DFT results

crystal, symmetry, case, method, surface energy [J/m²]
Cd1 Cu2 Sn1 Te4(001) surface, I-42m, "terminated by a half-occupied layer of Cu, with 2 Te beneath", r²SCAN+rVV10, 0.41
Cr1 O1(221) surface, Cccm, "terminated by a half-occupied layer of Cr, with O beneath", r²SCAN+U, 1.22
Ag2 Ba1 Sn2(101) surface, I4/mmm, "terminated by a half-occupied layer of Ba, with Ag beneath", r2SCAN, 0.70
Co3 Ir1 Zr2(10-11) surface, R-3m, "terminated by a half-occupied layer of Co, with Zr beneath", r2SCAN, 2.49
Sn3 Sr1(0001) surface, R-3m, "Sr-terminated, with 3 Sn beneath", r2SCAN, 0.45
Zr(C2O4)(OH)2(110) surface, C2/c, "O-terminated, with CH beneath", r2SCAN, 0.96
O3 Pb1 Te1(110) surface, P4_1, "terminated by a half-occupied layer of Pb2Te2, with 2 O beneath", r2SCAN, 0.41
titanite (CaTiSiO5), C2/c, "(100) surface plane, O-terminated, with O and CaTiSiO beneath", r2SCAN, 0.80